First-principles data

* hexagonal La2O3, (0 0 1)-oriented surface, 6.0 Å thick film: PBEsol surface energy σ 0.77 J m⁻²
* C54 TiSi2 (Fddd), (001) surface, 10.7 Å film: MACE-MPA-0 (machine-learned potential) surface energy σ 1.76 J m⁻²
* beta-CuCl, (10-10)-oriented surface, 13.2 Å thick film: vdW-DF surface energy σ 0.13 J m⁻²
* coloradoite (HgTe), (1 1 0)-oriented surface, 9.2 Å thick film: PBE (remark: doubtful: it includes the strain energy of another functional's geometry) surface energy σ 0.10 J m⁻²
* ordered Zn0.5Hg0.5S0.5Te0.5 (P3m1), (11-20)-oriented surface, 8.6 Å thick film: PBE+D3 (remark: doubtful: it includes the strain energy of another functional's geometry) surface energy σ 0.37 J m⁻²
* gray antimony (Sb), (0001)-oriented surface, 11.1 Å thick film: PET-OMat-S (machine-learned potential) surface energy σ 0.19 J m⁻²
* Ba3GaN3 (P63/m), (0001) surface, 8.5 Å film: PET-MAD-S 1.6 (machine-learned potential) surface energy σ 0.49 J m⁻²
* B27-TiB, (0 0 1)-oriented surface, 9.0 Å thick film: PBE (remark: doubtful: it includes the strain energy of another functional's geometry) surface energy σ 3.12 J m⁻²
* chalcopyrite ZnSiAs2 (I-42d), (1 1 0)-oriented surface, 4.0 Å thick film: PET-OMat-S+D3(BJ) (machine-learned potential) surface energy σ 0.77 J m⁻²
* orthorhombic NiGe (Pnma), (100) surface, 10.5 Å film: PBEsol (remark: doubtful: it includes the strain energy of another functional's geometry) surface energy σ 2.13 J m⁻²
* TiPtSi2 (titanium platinum silicide) (Pmc2_1), (0 1 0)-oriented surface, 18.7 Å thick film: r2SCAN surface energy σ 1.39 J m⁻²
* PbSnTe3 (R3m), (11-20) surface, 4.3 Å film: PET-OMAD-S (machine-learned potential) surface energy σ 0.27 J m⁻²
* Si4CGe3 (Cm), (0 1 0)-oriented surface, 7.3 Å thick film: r2SCAN+D3(BJ)-ATM (remark: doubtful: it includes the strain energy of another functional's geometry) surface energy σ 1.17 J m⁻²
* KI (Pm-3m), (110) surface, 15.4 Å film: PBE+SOC (remark: doubtful: it includes the strain energy of another functional's geometry) surface energy σ 0.17 J m⁻² [experimental value: KI (Fm-3m): surface energy = 0.139 J/m² ((001) face, extrapolated to 0 K, cleavage or contact angle)]
* GaAlSe3 (gallium aluminum selenide) (Cc), (0 1 0)-oriented surface, 10.3 Å thick film: PBEsol (remark: doubtful: it includes the strain energy of another functional's geometry) surface energy σ 0.39 J m⁻²
* MoTe2 (molybdenum telluride) (Pa-3), (0 0 1)-oriented surface, 10.1 Å thick film: PBE (remark: doubtful: the cells may differ in a second way, such as a distortion that only some of them made, so their differences needn't come from the stated change) surface energy σ 0.29 J m⁻²
* ordered GaP0.2As0.4Sb0.4 (R3m), (11-20)-oriented surface, 6.2 Å thick film: SevenNet-0 (machine-learned potential) surface energy σ 0.44 J m⁻²
* pyrite-type NiS2 (Pa-3), (0 0 1)-oriented surface, 8.3 Å thick film: PBE (remark: doubtful: it includes the strain energy of another functional's geometry) surface energy σ 0.22 J m⁻²
* GaAlO3 (gallium aluminum oxide) (Cc), (0 1 0)-oriented surface, 5.6 Å thick film: r2SCAN surface energy σ 1.20 J m⁻²
* CSi3 (P3m1), (11-20)-oriented surface, 10.1 Å thick film: PET-OMAD-S (machine-learned potential) surface energy σ 0.70 J m⁻²
* Li2AgP (P63/mmc), (0001) surface, 15.3 Å film: LDA (VWN) (remark: doubtful: it includes the strain energy of another functional's geometry) surface energy σ 0.55 J m⁻²
* B20 PtAl, (0 0 1)-oriented surface, 4.9 Å thick film: PBEsol surface energy σ 1.63 J m⁻²
* β-Ga2O3 (C2/m), (001) surface, 16.9 Å film: r2SCAN surface energy σ 1.34 J m⁻²
* Zr2CSn MAX phase, (11-20)-oriented surface, 8.4 Å thick film: r2SCAN (remark: doubtful: it includes the strain energy of another functional's geometry) surface energy σ 1.96 J m⁻²
* ZrNbN2 (zirconium niobium nitride) (P-6m2), (11-20)-oriented surface, 4.6 Å thick film: r2SCAN surface energy σ 2.50 J m⁻²
* ordered HfTa0.5Nb0.5C2 (C2/m), (0 1 0)-oriented surface, 6.4 Å thick film: r2SCAN (remark: doubtful: it includes the strain energy of another functional's geometry) surface energy σ 3.56 J m⁻²
* LiAsSe2 (Cc), (0 1 0)-oriented surface, 13.5 Å thick film: PBE (remark: doubtful: it includes the strain energy of another functional's geometry) surface energy σ 0.11 J m⁻²
* KBiS2 (R-3m), (11-20) surface, 8.2 Å film: LDA (remark: doubtful: it includes the strain energy of another functional's geometry) surface energy σ 0.45 J m⁻²
* α-Co (P6_3/mmc), (0001)-oriented surface, 13.9 Å thick film: SevenNet-0 (machine-learned potential) surface energy σ 1.84 J m⁻² [experimental value: Co (β (HCP), P63/mmc): mean surface energy = 2.1 J/m²]
* cubic CdTe, (1 1 0)-oriented surface, 11.7 Å thick film: PET-MAD-S 1.6 (machine-learned potential) surface energy σ 0.29 J m⁻²
* CaCN2 (R-3m), (11-20)-oriented surface, 3.7 Å thick film: MACE-MPA-0 (machine-learned potential) surface energy σ 0.63 J m⁻²
* ordered SrCaSi0.5Ge0.5 (Pmn2_1), (1 0 0)-oriented surface, 7.4 Å thick film: PBE (remark: doubtful: it includes the strain energy of another functional's geometry) surface energy σ 0.76 J m⁻²